Simulation summary

r2SCAN run on Hf substituted at the Pd position in non-crystalline Pd80Si20, site-averaged (remark: this method missed its lab check; a learned potential made the glass; some hops differ from the host atom's; sites were chosen for an easy hop of the host's atom) finished: activation energy of the vacancy hop relative to Pd's own (barrier difference less binding) = 0.11 eV